Calculated properties

clean β-Si3N4(10-10) surface, Si atom (bonded to 4 Cl) of intact adsorbed SiCl4, adsorption density 0.76 nm⁻² | r2SCAN ΔSCF on r2SCAN+rVV10 geometries (remark: not checked against measurements; at best metastable, as a reacted form is lower) | Si 2p3/2 initial-state shift vs. Si bound to 4 Cl in SiCl4(g): 1.21 eV
bare hexagonal La2O3(0001), Si atom (in Cl3Si; bonded to 3 Cl, and to O of the surface) of reacted SiCl4 (split into Cl3Si (on La and O) and Cl (on La)), coverage 0.83 per nm² | r2SCAN ΔSCF on r2SCAN+rVV10 geometries (remark: not checked against measurements; other products may be lower) | Si 2p3/2 initial-state shift vs. Si bound to 4 Cl in SiCl4(g): -1.03 eV
adsorbate-free cubic-phase TaN(100) with structural distortion, Si atom (bonded to H and 3 C) of intact adsorbed SiHMe3, adsorption density 0.65 nm⁻² | r2SCAN ΔSCF on r2SCAN+rVV10 geometries (remark: not checked against measurements; the thin slab distorts; the surface is metastable, as it has a lower form; the slab is probably too thin, so it may be 0.4 eV off; at best metastable, as a reacted form is lower) | initial-state part of the Si 2p3/2 shift (relative to Si bonded to H and 3 C in gaseous SiHMe3, after adding the adsorbate-free surface's work function): 1.41 eV